Q: What does r²SCAN+rVV10 give for MgCd5S6 [P31m] (remark: doubtful: it includes the strain energy of another functional's geometry)?
A: The excess enthalpy over a mechanical mixture of P63mc CdS and P63mc MgS is 0.729 meV/atom.